cubic In<sub>2</sub>O<sub>3</sub>, cobalt-on-indium substitution, charge -1, spin 3/2, on the In site with 6 O at a mean 2.19 Å, about C2 symmetry, nucleus: In with 6 O at 2.16 to 2.21 Å, 3.78 Å from the atom with the most spin, mean of 2 alike | DD-PBE0 on HSE06 geometries (remark: rough, as it's sensitive to the k-mesh; the isotropic part lacks core polarization) | ¹¹⁵In isotropic hyperfine constant 8.43 MHz | ¹¹⁵In anisotropic HF coupling A<sub>aniso</sub> (A∥ = A<sub>iso</sub> + 2A_aniso) 0.56 MHz
zinc-blende InP (space group F-43m), S on P's site next to a vacancy of In, charge 0, spin 1, about Cs symmetry, nucleus: In with 4 P at 2.55 to 2.57 Å, 2.55 Å from the atom with the most spin, mean of 2 alike | DD-PBE0 on HSE06 geometries (remark: the ground state is unsure; the isotropic part lacks core polarization) | ¹¹⁵In isotropic hyperfine constant -43.8 MHz | ¹¹⁵In anisotropic HF coupling A<sub>aniso</sub> (A∥ = A<sub>iso</sub> + 2A_aniso) 1.75 MHz